Simulation summary

r2SCAN run on Zn2CdAl2 (space group I4/mmm) finished: density = 5.468 g/cm³, mean distance to the nearest neighbour = 2.615 Å, lattice constant a = 3.913 Å, lattice constant c = 11.79 Å, mean distance from the Cd site to its 8 nearest neighbours = 3.018 Å
r2SCAN run on Cu6Ge2S (space group P-62m) finished: density = 7.664 g/cm³, lattice constant a = 6.730 Å, lattice constant c = 3.086 Å, mean distance from the Cu site to its first shell of neighbours = 2.699 Å
r2SCAN run on Zr4BN3 (space group Pm-3m) finished: density = 6.867 g/cm³, mean distance to the nearest neighbour = 2.329 Å, lattice constant a = 4.657 Å, mean distance from the Zr site to its 6 nearest neighbours = 2.329 Å
r2SCAN run on CdGaBiSe (space group R3m) finished: density = 6.414 g/cm³, mean distance to the nearest neighbour = 2.593 Å, lattice constant a = 4.416 Å, lattice constant c = 21.61 Å, mean distance from the Bi site to its 4 nearest neighbours = 2.754 Å
r2SCAN run on CoGaPdSc (space group F-43m) (remark: not the ground state) finished: density = 7.841 g/cm³, mean distance to the nearest neighbour = 2.681 Å, lattice constant a = 6.190 Å, mean distance from the Pd site to its 8 nearest neighbours = 2.681 Å
r2SCAN run on AuCu4In2Sn (space group Pmm2) finished: density = 9.183 g/cm³, mean distance to the nearest neighbour = 2.562 Å, lattice constant a = 4.181 Å, lattice constant b = 4.951 Å, lattice constant c = 6.985 Å, mean distance from Sn to its 6 nearest neighbours = 2.684 Å
r2SCAN run on AsLi2Na (space group R3m) finished: density = 2.246 g/cm³, mean distance to the nearest neighbour = 2.612 Å, lattice constant a = 4.383 Å, lattice constant c = 14.91 Å, mean distance from the As site to its 10 nearest neighbours = 2.815 Å
PBEsol run on Cu3O4Zn (space group P-43m) finished: density = 5.910 g/cm³, mean distance to the nearest neighbour = 1.938 Å, lattice constant a = 4.480 Å, mean distance from Cu to its 4 nearest neighbours = 1.936 Å
r2SCAN run on Cr5MoSi2 (space group P-4m2) finished: density = 7.213 g/cm³, mean distance to the nearest neighbour = 2.321 Å, lattice constant a = 4.540 Å, lattice constant c = 4.603 Å, mean distance from Mo to its 14 nearest neighbours = 2.658 Å, mean distance from Cr to its 14 nearest neighbours = 2.649 Å
r2SCAN run on ordered Mg0.25Zn0.75S (space group P-4m2) finished: density = 3.563 g/cm³, mean distance to the nearest neighbour = 2.353 Å, lattice constant a = 3.853 Å, lattice constant c = 10.94 Å, mean distance from the Mg site to its 4 nearest neighbours = 2.428 Å
PBEsol run on Al2GaN4Y (space group P-42m) finished: density = 4.505 g/cm³, mean distance to the nearest neighbour = 1.970 Å, lattice constant a = 4.601 Å, lattice constant c = 4.678 Å, mean distance from the Y site to its 4 nearest neighbours = 2.172 Å
r2SCAN run on ordered PtSi0.5Ge0.5 (space group Pmc21) finished: density = 12.91 g/cm³, mean distance to the nearest neighbour = 2.429 Å, lattice constant a = 3.660 Å, lattice constant b = 6.051 Å, lattice constant c = 5.701 Å, mean distance from Si to its 8 nearest neighbours = 2.660 Å
r2SCAN run on CoGa5Hf (space group P4/mmm) finished: density = 8.871 g/cm³, mean distance to the nearest neighbour = 2.541 Å, lattice constant a = 4.098 Å, lattice constant c = 6.531 Å, mean distance from the Co site to its 8 nearest neighbours = 2.416 Å
r2SCAN run on AgHg2InS4 (space group I-42m) finished: density = 6.166 g/cm³, mean distance to the nearest neighbour = 2.513 Å, lattice constant a = 5.910 Å, lattice constant c = 11.60 Å, mean distance from the Hg site to its 4 nearest neighbours = 2.570 Å
r2SCAN run on NiPdSi4 (space group P4/mmm) finished: density = 5.309 g/cm³, mean distance to the nearest neighbour = 2.375 Å, mean distance from Ni to its 8 nearest neighbours = 2.352 Å, mean distance from Pd to its 8 nearest neighbours = 2.490 Å
r2SCAN run on MgSnP2 (space group I-42d) finished: density = 3.412 g/cm³, mean distance to the nearest neighbour = 2.525 Å, lattice constant a = 5.893 Å, lattice constant c = 11.49 Å, mean distance from Sn to its 4 nearest neighbours = 2.519 Å
r2SCAN run on CNTa2 (space group Cmc21) finished: density = 14.51 g/cm³, mean distance to the nearest neighbour = 2.233 Å, lattice constant a = 5.733 Å, lattice constant b = 5.978 Å, lattice constant c = 5.180 Å, mean distance from the Ta site to its 6 nearest neighbours = 2.244 Å
r2SCAN run on AgCu2Ir (space group Pmmm) finished: density = 12.90 g/cm³, mean distance to the nearest neighbour = 2.608 Å, lattice constant a = 2.675 Å, lattice constant b = 3.651 Å, lattice constant c = 5.630 Å, mean distance from the Cu site to its 12 nearest neighbours = 2.693 Å
r2SCAN run on ZrTe2 (space group C2/m) finished: density = 6.000 g/cm³, mean distance to the nearest neighbour = 2.874 Å, lattice constant a = 21.51 Å, lattice constant b = 4.041 Å, lattice constant c = 6.619 Å, β of the conventional cell = 90.89 °; vs experimental value: ZrTe2 (P-3m1): density = 6.38 g/cm³
HSE06 run on F6InKNaRb (space group F-43m) finished: density = 3.810 g/cm³, mean distance to the nearest neighbour = 2.293 Å, lattice constant a = 8.689 Å, mean distance from Rb to its 12 nearest neighbours = 3.074 Å, mean distance from K to its 12 nearest neighbours = 3.074 Å
HSE06 run on Cd2K2Po2S (space group C2/m) finished: density = 5.020 g/cm³, mean distance to the nearest neighbour = 2.820 Å, lattice constant a = 14.86 Å, lattice constant b = 4.646 Å, lattice constant c = 8.496 Å, β of the conventional cell = 121.9 °
r2SCAN run on AsN6Sb (space group R3) finished: density = 4.950 g/cm³, mean distance to the nearest neighbour = 1.580 Å, lattice constant a = 7.048 Å, lattice constant c = 6.569 Å, mean distance from the N site to its first shell of neighbours = 1.545 Å
r2SCAN run on Al5P4As (space group Imm2) finished: density = 2.639 g/cm³, mean distance to the nearest neighbour = 2.379 Å, lattice constant a = 3.903 Å, lattice constant b = 19.51 Å, lattice constant c = 5.514 Å, mean distance from the Al site to its 4 nearest neighbours = 2.389 Å
r2SCAN+rVV10 run on barium stannate (space group C2/m) finished: density = 6.137 g/cm³, mean distance to the nearest neighbour = 2.105 Å, lattice constant a = 14.15 Å, lattice constant b = 3.359 Å, lattice constant c = 7.274 Å, β of the conventional cell = 107.9 °; vs experimental value: BaSnO3 (cubic, Pm-3m): density = 7.24 g/cm³ (298 K)